Computed values

At the r2SCAN level, chalcopyrite-type CuPN2 (for T = 300 K) shows a lattice thermal conductivity of 15 W/(m K), a lattice thermal conductivity κ_pure of isotopically pure material of 15 W/(m K), a lattice thermal conductivity at a crystallite size of 100 nm of 5.4 W/(m K), a lattice contribution to the thermal diffusivity of 5.4 mm²/s, a constant-volume volumetric heat capacity ρc_v of 2.77 MJ/(m³ K) and an anharmonic linewidth/frequency (heat-capacity-weighted, %) of 2.4.